DFT results

r²SCAN+SOC gives barium cerium thorium nitride (Ba$_3$CeTh$_2$N$_6$) (C2/m) a valence-band spin splitting Δ$_v$ of 0.00 meV, a valence-band spin-splitting coefficient α of 0.00 eV Å, a spin splitting of the conduction band of 0.00 meV and a linear spin-splitting coefficient of the conduction band of 0.00 eV Å.
r²SCAN shifted to the HSE06 gap gives rubidium silver fluoride (Rb$_3$AgF$_6$) (P2$_1$/c) a long-wavelength index of refraction of 1.57, an optical permittivity ε$_{opt}$ of 2.47, a RI at 589 nm of 1.61, an optical anisotropy Δn in the long-wavelength limit of 0.008, a birefringence at a wavelength of 589 nm of 0.010 and an Abbe number of 14.
DFT-r2SCAN gives Cu$_3$AsSe$_2$S$_2$ (C2) an arsenic electric field gradient (V$_{zz}$) of 2.29 ×10²¹ V/m², an arsenic electric field gradient (EFG) asymmetry parameter of 0.81, a magnitude of the As quadrupole coupling constant of 17.2 MHz, a highest As NQR frequency of 9.50 MHz, a selenium electric field gradient (V$_{zz}$) of 42.7 ×10²¹ V/m² and a selenium electric field gradient (EFG) asymmetry parameter of 0.05.
r²SCAN+rVV10 shifted to the HSE06 gap predicts that C$_{38}$H$_{34}$N$_6$O$_2$ (P$\bar{1}$) has a refractive index n at 22° from [010] (λ = 589 nm) of 1.58, a n (λ = 589 nm, E at 41° to c) of 1.93 and a refractive index at 589 nm in a direction 43° from the a axis of 2.77.
r²SCAN+U gives Co3Fe4(PO4)6 (P-1) a stiffness coefficient c$_{45}$ of 1.4 GPa, a stiffness coefficient c$_{46}$ of 1.4 GPa and a stiffness coefficient c$_{56}$ of 1.7 GPa.
DFT-r2SCAN gives intermetallic HfCu$_4$Be (R3m) a Re(ε) at 633 nm of -15 and an imaginary part of the dielectric function at 633 nm of 31.
DFT-r2SCAN gives orthorhombic perovskite TbRhO$_3$ a VB1–VB2 splitting of 0.00 eV.
DFT-r2SCAN predicts that intermetallic MgZrPd$_6$ (P4/mmm) has an average partial charge on magnesium by Bader partitioning of 1.61 e, an average partial charge on zirconium by Bader partitioning of 1.82 e and an average partial charge on palladium by Bader partitioning of -0.57 e.